First-principles data

Ca₂GaN in Cmcm by r²SCAN => cell volume per atom 20 A^3/atom
Pt2HfSi in Pnma by r²SCAN => cell volume per atom 16 A^3/atom